Computed values

YLaIn4 [F-43m] by PBEsol => heat of formation -0.47 eV per atom
PoTe3Cl4 [Cm] by r2SCAN+D3(BJ) => heat of formation -0.50 eV per atom
GaInAl2Te2SeS [Cm] by LAK (remark: doubtful: it includes the strain energy of another functional's geometry) => heat of formation -0.61 eV per atom
HgCu2O3 [R-3m] by r2SCAN => heat of formation -0.46 eV per atom
Bi2RbTlS4 [C2] by optB86b-vdW (remark: doubtful: it includes the strain energy of another functional's geometry) => heat of formation -0.64 eV per atom
NbAlCa2O6 [I4/m] by HSE06 => heat of formation -3.14 eV per atom
Sr2Cu3AgTe4 [C222] by revTPSS (remark: doubtful: it includes the strain energy of another functional's geometry) => heat of formation -0.61 eV per atom
YBaS2F [P4/mmm] by PBEsol => heat of formation -2.69 eV per atom